First-principles data

(CH3)3CNH2 adsorbed on the (0001) surface of Ru precovered with 1.9 chd per nm², 1.59 nm² cell, chd: 1,3-cyclohexadiene
functional: rev-vdW-DF2
shortest bond from adsorbate N to surface Ru: 2.25 Å
longest C-C bond length within the adsorbate: 1.54 Å
C-N bond length within the adsorbate: 1.50 Å